Computed values

[r2SCAN+rVV10] Ag2Ta2Se5 (P2_1/c, #14): density = 7.88 g cm⁻³, decomposition energy ΔEd (compound minus competing phases) = 18 meV/atom, energy of cohesion = 4.71 eV atom⁻¹, density of states at the Fermi level = 0.32 per eV per atom
[r2SCAN+U] CuCo2O3 (P3m1): density = 6.01 g cm⁻³
[r2SCAN+rVV10] BiNbO4 (Cmcm, #63): density = 7.26 g cm⁻³, energy of cohesion = 5.77 eV atom⁻¹ [measured: BiNbO4 (phase not stated): density = 7.297 g/cm³ (from XRD lattice parameters)]
[r2SCAN+rVV10] ZrV2S5 (P4/mmm, #123): density = 4.25 g cm⁻³, decomposition energy ΔEd (compound minus competing phases) = 256 meV/atom, energy of cohesion = 5.11 eV atom⁻¹, density of states at the Fermi level = 0.44 per eV per atom
[r²SCAN] Al2WO5 (P-1, #2): density = 6.24 g cm⁻³, decomposition energy ΔEd (compound minus competing phases) = 70 meV/atom, energy of cohesion = 6.46 eV atom⁻¹, density of states at the Fermi level = 0.08 per eV per atom
[r²SCAN] CaNF (P-1, #2): density = 2.94 g cm⁻³, decomposition energy ΔEd (compound minus competing phases) = 90 meV/atom, energy of cohesion = 4.94 eV atom⁻¹
[r²SCAN] aragonite-type SrCO3: density = 3.80 g cm⁻³, decomposition energy ΔEd (compound minus competing phases) = -455 meV/atom, energy of cohesion = 6.05 eV atom⁻¹ [measured: density = 3.76 g/cm³ (strontianite, specific gravity, pure)]
[r²SCAN] Gd2O3 (R-3c, #167): density = 7.87 g cm⁻³, energy of cohesion = 6.99 eV atom⁻¹ [measured: Gd2O3 (cubic bixbyite, Ia-3): density = 7.62 g/cm³]
[GGA-PBEsol] V2Fe4BeSi (P4/mmm): density = 7.29 g cm⁻³, decomposition energy ΔEd (compound minus competing phases) = -76 meV/atom, density of states at the Fermi level = 0.08 per eV per atom
[r²SCAN] Sc2GaO4 (P-3): density = 4.39 g cm⁻³, decomposition energy ΔEd (compound minus competing phases) = 132 meV/atom, energy of cohesion = 6.31 eV atom⁻¹, density of states at the Fermi level = 0.05 per eV per atom
[r²SCAN] Sc2S3 (R-3): density = 2.84 g cm⁻³, decomposition energy ΔEd (compound minus competing phases) = 22 meV/atom, energy of cohesion = 5.54 eV atom⁻¹ [measured: Sc2S3 (Fddd): density = 2.91 g/cm³, cohesive energy = 5.71 eV per atom (heats of formation)]
[r²SCAN] berlinite (AlPO4): density = 2.61 g cm⁻³, decomposition energy ΔEd (compound minus competing phases) = -81 meV/atom, energy of cohesion = 5.92 eV atom⁻¹ [measured: density = 2.618 g/cm³ (berlinite (α-quartz type), 298 K, X-ray diffraction)]
[r²SCAN] HfWO4 (P-1, #2): density = 10.20 g cm⁻³, decomposition energy ΔEd (compound minus competing phases) = 109 meV/atom, energy of cohesion = 7.12 eV atom⁻¹
[r²SCAN] Ti4Mn (I4/m, #87): density = 5.25 g cm⁻³, decomposition energy ΔEd (compound minus competing phases) = 13 meV/atom, energy of cohesion = 4.43 eV atom⁻¹, density of states at the Fermi level = 1.07 per eV per atom
[r²SCAN] PbRhO3 (Fd-3m, #227): density = 9.07 g cm⁻³, decomposition energy ΔEd (compound minus competing phases) = 89 meV/atom, energy of cohesion = 4.33 eV atom⁻¹, density of states at the Fermi level = 0.53 per eV per atom
[r²SCAN] LaCu5Si (Cm, #8), without spin polarization: density = 7.36 g cm⁻³, energy of cohesion = 4.27 eV atom⁻¹, density of states at the Fermi level = 0.339 per eV per atom
[r²SCAN] MnZrO4 (I4_1md, #109): density = 5.28 g cm⁻³, decomposition energy ΔEd (compound minus competing phases) = 117 meV/atom, energy of cohesion = 6.14 eV atom⁻¹
[r2SCAN+rVV10] RuSi2O7 (P2, #3): density = 3.41 g cm⁻³, decomposition energy ΔEd (compound minus competing phases) = 82 meV/atom, energy of cohesion = 5.76 eV atom⁻¹, density of states at the Fermi level = 0.15 per eV per atom
[r²SCAN] RbNbO3 (P4mm): density = 4.63 g cm⁻³, decomposition energy ΔEd (compound minus competing phases) = 20 meV/atom, energy of cohesion = 5.83 eV atom⁻¹
[r2SCAN+rVV10] Cu2PO4 (C2/c, #15): density = 4.71 g cm⁻³, energy of cohesion = 4.90 eV atom⁻¹
[r2SCAN+rVV10] LaBiSnS5 (I4/mmm): density = 5.52 g cm⁻³, decomposition energy ΔEd (compound minus competing phases) = 325 meV/atom, energy of cohesion = 4.03 eV atom⁻¹
[r2SCAN+rVV10] PbSnI3 (P-3m1, #164): density = 5.38 g cm⁻³, decomposition energy ΔEd (compound minus competing phases) = 65 meV/atom, energy of cohesion = 2.69 eV atom⁻¹
[vdW-DF-cx] TaSe (R-3m, #166): density = 10.54 g cm⁻³, density of states at the Fermi level = 0.40 per eV per atom
[r²SCAN] Ca3Nb4O12F2 (R-3m, #166): density = 4.23 g cm⁻³, decomposition energy ΔEd (compound minus competing phases) = 39 meV/atom, energy of cohesion = 6.48 eV atom⁻¹